Simulation summary

Calculations on Ta₃Nb₄Ir₆ (space group R3̄m, no. 166) with PET-OMat-S (machine-learned potential) yield a Hill-averaged shear modulus GH of 117.6 GPa, a VRH-averaged elastic modulus E of 304.7 GPa, a c11 of 430.8 GPa, a c12 of 151.2 GPa, a c13 of 155.1 GPa and a c33 of 449.6 GPa. With r²SCAN, we obtain for TiIr (space group Pm3̄m, no. 221) a DOS near EF (about ±0.2 eV) of 1.512 states/eV per atom and a Fermi velocity averaged over the Fermi surface of 3.488 10⁵ m/s.